{"compound": "Mg1 Pd5 Te1(0 0 1) surface", "space_group": "P4/mmm, #123", "method": "r²SCAN", "remark": "on (001), with the saddle 0.13 eV below the gas", "dissociative adsorption barrier of gas-phase H2S (r2SCAN) [eV]": 0.00}
{"compound": "Al2 Mg1 S2 Se1 Te1", "space_group": "R3m, #160", "method": "r2SCAN+rVV10", "magnetization M [μB/atom]": 0.0}
{"compound": "Cu1 Fe2 Pd1(2 1 0) surface", "space_group": "P4mm, #99", "method": "r²SCAN", "surface energy [J m⁻²]": 2.0}
{"compound": "Al1 Au6 S2", "space_group": "P21/m, #11", "method": "r²SCAN", "remark": "the magnetic order is undecided", "maximum atomic magnetic moment μ_max [Bohr magnetons]": 0.07, "volume magnetization μ_0M [T]": 0.01, "unsigned degree of spin polarisation at E_F [%]": 19}
{"compound": "Ca1 O14 Pb3 Ru4(11-20) surface", "space_group": "R-3m, #166", "method": "r²SCAN", "surface energy [J m⁻²]": 1.0}
{"compound": "Sr3SiO5", "space_group": "P4/ncc", "system": "(111) surface", "method": "r²SCAN", "surface energy [J m⁻²]": 1.2}
{"compound": "CdBe4Te5", "space_group": "R3m", "method": "r2SCAN+rVV10", "enthalpy of formation [eV atom⁻¹]": -0.4}
{"compound": "GaAl7O12", "space_group": "R-3", "method": "r²SCAN", "magnetization M [μB/atom]": 0.0}
{"compound": "Ca1 Cs7 F23 Te5", "space_group": "P-1, #2", "method": "r2SCAN+rVV10", "magnetization M [μB/atom]": 0.0}
{"compound": "Cs1 Sb2 Sn1 Ta3 W4", "space_group": "C2/m, #12", "method": "r2SCAN+rVV10", "volume [Å^3/atom]": 23}
{"compound": "Cu12 Mn1 Se24 Si6 Sr5", "space_group": "C2, #5", "method": "r2SCANh", "enthalpy of formation [eV atom⁻¹]": -0.8}
{"compound": "LiPb3SiSe4I3", "space_group": "P63", "system": "(10-10) surface", "method": "r²SCAN", "E_vac − E_VBM [eV]": 5.9}
{"compound": "In24 O1 Ra27 Rb1 Se19(0 0 1) surface", "space_group": "Cm, #8", "method": "PET-MAD, on structures that it relaxed and DFT didn't", "remark": "on the Ra2Se side of (001), nearest to O and Ra", "dissociative adsorption barrier of gas-phase H2 (MLIP, on MLIP-relaxed structures) [eV]": 0.00, "MLIP activation barrier E_a for dissociation of adsorbed H2 at MLIP-optimized geometries [eV]": 0.10, "transition-state energy E_TS for dissociative adsorption of H2 (ML force field for both relaxation and energies) [eV]": 0.00}
{"compound": "half-Heusler NbIrGe", "method": "r²SCAN", "magnetization M [μB/atom]": 0.0}
{"compound": "Cs1 Mo3 S2 Se6 Ta1", "space_group": "P-6m2, #187", "method": "r2SCAN+rVV10", "volume [Å^3/atom]": 27}
{"compound": "Sc2GeO5", "space_group": "P-1", "method": "r²SCAN", "enthalpy of formation [eV atom⁻¹]": -3.1}
{"compound": "Ge8 Na22 Se7", "space_group": "P-3, #147", "method": "r²SCAN", "volume [Å^3/atom]": 26}
{"compound": "zirconium vanadate", "space_group": "Pa-3, #205", "method": "r²SCAN", "volume [Å^3/atom]": 18}
{"compound": "zinc-blende boron phosphide", "space_group": "F-43m, #216", "system": "H interstitial defect", "method": "the study of a defect in HSE06 (with r2SCAN+rVV10's lattice and size correction)", "donor level below the CBM (HSE06) [eV]": 0.77, "HSE06 depth of the defect's deepest level from the nearer band edge [eV]": 0.77}
{"compound": "Au1 O2 Sc1", "space_group": "P63/mmc, #194", "method": "r²SCAN", "E_b (hydrogenic donor) [meV]": 73.3, "a_B* of a hydrogen-like donor [Å]": 7.0, "static dielectric constant for point-charge screening": 13.4}
{"compound": "Ca3Al2Si3O12", "space_group": "Ia-3d", "observed": "shear modulus = 104 GPa (garnet)", "method": "r²SCAN", "G-modulus [GPa]": 109, "modulus of elasticity in tension [GPa]": 269}
{"compound": "Mn31 N32 Re1(0 0 1) surface", "space_group": "Pm-3m, #221", "method": "r²SCAN", "surface energy [J m⁻²]": 0.9}
{"compound": "Au1 Cu1 Si2 Ti2", "space_group": "Pmn21, #31", "method": "r²SCAN", "density [g/cm3]": 7.77, "E_hull (compound itself excluded from the hull) [meV/atom]": 35, "N(E_F) [per eV per atom]": 0.60}
{"compound": "CoGaAl2", "space_group": "P42/mnm", "system": "(111) surface", "method": "r²SCAN", "remark": "on the CoAl2 side of (111), next to Co", "dissociation barrier of adsorbed H2 (r2SCAN) [eV]": 0.02, "transition-state energy E_TS for dissociative adsorption of H2 (r²SCAN) [eV]": -0.68, "r2SCAN dissociative adsorption energy of H2 (adjacent fragments) [eV]": -0.84}